{"compound": "Ta4VC5", "space_group": "R-3m", "method": "PET-OMat-S (machine-learned potential)", "wavenumber of the lowest-lying optical phonon at the Brillouin zone centre (negative if imaginary) [cm-1]": 80.87}